formula; symmetry; case; method; remark; energy of formation [eV per atom]
rhombohedral CoCu2Al2; R3m; -; SevenNet-l3i5 (machine-learned potential); -; -0.11
tetragonal SrCu2B2O6; I4/mcm; -; MACE-MPA-0 (machine-learned potential); not the ground state; -2.05
trigonal ordered WS0.5Se1.5; P-3m1; P-3m1 ordered phase, 5% dissimilar pairs; DFT (LDA); doubtful: it includes the strain energy of another functional's geometry; -0.65
Ta2SbVO10; Pm; -; DFT-PBE; doubtful: it includes the strain energy of another functional's geometry; -2.19